1. Si(001)-(2×1):H surface (termination intact outside the sites involved), band of the Si-H stretch of SiH bonded to three Si (one mode per cell) at the reacting site after the step Si2H6(g) → Si2H5* + H* (at the two atoms of one dimer (bare Si and bare Si)), supercell cross-section 2.4 nm²: r²SCAN+rVV10 (remark: not checked against measurements; this method's intensities are noisy on Si and Ge, and weak ones by twofold or more; the product may have lower forms) infrared intensity (per cell, field normal to the surface) 11 km/mol
2. low-cristobalite SiO2(101) (single-silanol coverage: 4.9 nm⁻²), band of the C-C stretch of CH bonded to two C and Ru (mixed with the bend of CH bonded to two C and Ru; the lower in wavenumber of 2 such; 2 modes per cell) at the reacting site after the step O-H* + Ru(EtCp)(dmpd) → O-Ru(EtCp)* + Hdmpd (dmpd = 2,4-dimethylpentadienyl), supercell cross-section 1.6 nm²: rev-vdW-DF2 (remark: not checked against measurements; the product may have lower forms) infrared intensity (per cell, field normal to the surface) 1.2 km/mol